DFT results

1. Ta₂TiN₃ (tantalum titanium nitride) (P-6): PBE electronic density of states near the Fermi level (within about 0.2 eV) 0.248 states/eV per atom